Calculated properties

r2SCAN gives In on Ge's site next to Sb on Ge's site in diamond-cubic Ge (Fd-3m) (at the measured lattice, charge 0, atom: Ge with 3 Ge at 2.42 to 2.43 Å and 1 In at 2.54 Å, 2.5 Å from the defect) a QTAIM atomic charge of Ge in the ground state of -0.12 e and a Δq_Bader(Ge) relative to the pristine bulk of -0.12 e.